When a freestanding 0.46 nm (110) film of orthorhombic titanium disilicide (Cmcm, No. 63) (8 atomic planes, both surfaces truncated at the Si plane 0.40 Å above the next Si plane) is calculated with r2SCAN (remark: this method missed its lab check on elements' work functions), the work function is 4.95 eV.
When an adlayer of CH2CHCHCH2 on Ir(111) (1.03 nm² cell) is calculated with rev-vdW-DF2 (remark: a forced packing, past saturation), the work function (4.8 per nm²) is 4.16 eV and the mean Bader charge per adsorbate (4.8 per nm²) is -0.31 e.
When initially bare RuAl(110), after adsorbing 8.0 H per nm² (1.00 nm² cell) is calculated with r2SCAN+rVV10 (remark: r2SCAN+rVV10's magnetism here may be an artefact; this method missed its lab check on level shifts), the work function is 4.92 eV and the change in work function from the unmodified surface is 0.09 eV.
We ran r2SCAN+rVV10 on pseudomorphic Mo on bare TiC(100) (3 monolayers) and found that its work function is 4.06 eV, its shortest distance from the first layer to substrate C is 2.06 Å, its Bader charge per atom of the first layer is 0.24 e, its magnitude of the top layer's Hirshfeld spin moment per atom is 0.75 μB and its top layer's d-band centre relative to the Fermi level is -0.13 eV.
When a CH₃ adsorbate layer on Si-terminated IrSi(011), indexed with b < a < c (slab cell with a surface area of 1.57 nm²) is calculated with rev-vdW-DF2, the work function (0.6 per nm²) is 4.87 eV, the mean Bader charge per adsorbate (0.6 per nm²) is -0.63 e, the work function (2.5 per nm²) is 4.70 eV, the mean Bader charge per adsorbate (2.5 per nm²) is -0.64 e, the work function (5.1 per nm²) is 4.48 eV and the mean Bader charge per adsorbate (5.1 per nm²) is -0.64 e.
We ran r2SCAN on a freestanding 0.23 nm (111) film of cubic aluminum (Fm3̄m, No. 225) (1 ML thick) (remark: this method missed its lab check on elements' work functions) and found that its work function is 4.44 eV.
When B adatom layer on the (110) face of tungsten (slab cell with a surface area of 1.14 nm²) is calculated with rev-vdW-DF2, the work function (14.9 per nm²) is 5.69 eV, the mean Bader charge per adsorbate (14.9 per nm²) is -0.36 e, the work function (16.7 per nm²) is 5.82 eV, the mean Bader charge per adsorbate (16.7 per nm²) is -0.33 e, the work function (23.7 per nm²) is 5.61 eV and the mean Bader charge per adsorbate (23.7 per nm²) is -0.28 e.
We ran rev-vdW-DF2 on an adsorbate layer of CO on CoSi₂(111) with Si termination (slab cell with a surface area of 1.12 nm²) (remark: the surface itself rearranges; at best metastable in rev-vdW-DF2; a forced packing, past saturation) and found that its work function (14.3 per nm²) is 5.18 eV and its mean Bader charge per adsorbate (14.3 per nm²) is -0.78 e.
When a pseudomorphic W overlayer on Fe(100) (1 ML) is calculated with r2SCAN+rVV10, the work function is 4.85 eV, the shortest distance from the first layer to substrate Fe is 2.52 Å, the Bader charge per atom of the first layer is 0.05 e, the magnitude of the top layer's Hirshfeld spin moment per atom is 0.41 μB and the top layer's d-band centre relative to the Fermi level is -0.05 eV.
We ran r2SCAN+rVV10 on an isolated Ru atom on suspended defect-free graphene, strained 6% biaxially in tension (adsorption configuration, supercell of 72 atoms excluding the adatom) and found that its work function (on the atom's side) is 4.30 eV.
We ran r2SCAN+rVV10 on one Ni adatom on unsupported graphene with one missing C atom, under 4% biaxial tension (adsorption configuration, supercell of 71 atoms excluding the adatom) and found that its work function (on the atom's side) is 4.38 eV.
When CoAl(110) slab with Al/Co termination and an OH adsorbate layer (slab cell with a surface area of 0.91 nm²) is calculated with rev-vdW-DF2 (remark: lies above a mixture of thinner and denser layers in rev-vdW-DF2), the work function (6.6 per nm²) is 2.69 eV, the mean Bader charge per adsorbate (6.6 per nm²) is -0.87 e, the work function (8.8 per nm²) is 2.35 eV and the mean Bader charge per adsorbate (8.8 per nm²) is -0.88 e.
We ran RPBE on rescaled r2SCAN geometries on an unsupported nanowire of diameter 0.43 nm with its axis along [110], made of cubic zirconium mononitride (Fm3̄m, No. 225) (4 atoms/cell, cell formula Zr₂N₂) (remark: this method missed its lab check on elements' work functions; counted from a Fermi level inside its gap) and found that its work function is 3.38 eV.
We ran rev-vdW-DF2 on an adlayer of MoCp on Mo(321) (slab cell with a surface area of 1.67 nm²) (remark: a forced packing, past saturation) and found that its work function (4.8 per nm²) is 3.67 eV and its mean Bader charge per adsorbate (4.8 per nm²) is -0.23 e.
We ran rev-vdW-DF2 on surface-bound CN on the (0001) facet of ruthenium (slab cell with a surface area of 1.02 nm²) and found that its work function (4.9 per nm²) is 6.21 eV, its mean Bader charge per adsorbate (4.9 per nm²) is -0.66 e, its work function (6.9 per nm²) is 6.72 eV, its mean Bader charge per adsorbate (6.9 per nm²) is -0.57 e, its work function (7.9 per nm²) is 6.97 eV and its mean Bader charge per adsorbate (7.9 per nm²) is -0.53 e.
We ran rev-vdW-DF2 on an adlayer of Cp on Si-terminated ZrSi2(021) (axes c < a < b) (slab cell with a surface area of 0.92 nm²) and found that its work function (4.4 per nm²) is 4.05 eV and its mean Bader charge per adsorbate (4.4 per nm²) is -0.85 e.
We ran rev-vdW-DF2 on the CH₃-covered Si-terminated (101̄1) surface of hexagonal MoSi₂ (slab cell with a surface area of 1.07 nm²) (remark: the surface itself rearranges; at best metastable in rev-vdW-DF2) and found that its work function (12.2 per nm²) is 3.69 eV and its mean Bader charge per adsorbate (12.2 per nm²) is -0.66 e.
When Al adatom layer on the (111) face of nickel (slab cell with a surface area of 0.85 nm²) is calculated with rev-vdW-DF2, the work function (1.2 per nm²) is 4.85 eV, the mean Bader charge per adsorbate (1.2 per nm²) is 1.00 e, the work function (9.4 per nm²) is 4.63 eV, the mean Bader charge per adsorbate (9.4 per nm²) is 0.85 e, the work function (11.8 per nm²) is 4.64 eV and the mean Bader charge per adsorbate (11.8 per nm²) is 0.73 e.
We ran rev-vdW-DF2 on MnP-type RhSi(011) (axes b < a < c), Si-terminated, with an atomic Cl adlayer (slab cell with a surface area of 1.58 nm²) and found that its work function (0.6 per nm²) is 5.08 eV, its mean Bader charge per adsorbate (0.6 per nm²) is -0.73 e, its work function (2.5 per nm²) is 5.63 eV, its mean Bader charge per adsorbate (2.5 per nm²) is -0.72 e, its work function (3.8 per nm²) is 5.83 eV and its mean Bader charge per adsorbate (3.8 per nm²) is -0.71 e.
When a free-standing 0.76 nm diameter [100] nanowire of TiSi (Pnma) (20 atoms per repeat, as Ti10Si10) is calculated with r2SCAN (remark: this method missed its lab check on elements' work functions; magnetic here, unlike the bulk, perhaps spuriously), the work function is 3.94 eV.
When a pseudomorphic Pd overlayer on W(110) (1 ML) is calculated with r2SCAN+rVV10, the work function is 4.38 eV, the shortest distance from the first layer to substrate W is 2.67 Å, the Bader charge per atom of the first layer is -0.37 e, the magnitude of the top layer's Hirshfeld spin moment per atom is 0.00 μB and the top layer's d-band centre relative to the Fermi level is -2.68 eV.
We ran r2SCAN+rVV10 on a pseudomorphic Ta overlayer on Au(110) (1 ML) and found that its work function is 4.23 eV, its shortest distance from the first layer to substrate Au is 2.73 Å, its Bader charge per atom of the first layer is 0.99 e, its magnitude of the top layer's Hirshfeld spin moment per atom is 0.00 μB and its top layer's d-band centre relative to the Fermi level is 0.16 eV.
When a pseudomorphic Nb overlayer on Pt(110) (3-ML overlayer) is calculated with r2SCAN+rVV10 (remark: the program warned about an electronic state; the slab's magnetism may be an artefact), the work function is 3.76 eV, the shortest distance from the first layer to substrate Pt is 2.70 Å, the Bader charge per atom of the first layer is 0.94 e, the magnitude of the top layer's Hirshfeld spin moment per atom is 0.47 μB and the top layer's d-band centre relative to the Fermi level is 0.76 eV.
When a pseudomorphic Mo overlayer on Au(110) (3-ML overlayer) is calculated with r2SCAN+rVV10, the work function is 4.19 eV, the shortest distance from the first layer to substrate Au is 2.91 Å, the Bader charge per atom of the first layer is 0.50 e, the magnitude of the top layer's Hirshfeld spin moment per atom is 0.00 μB and the top layer's d-band centre relative to the Fermi level is -0.15 eV.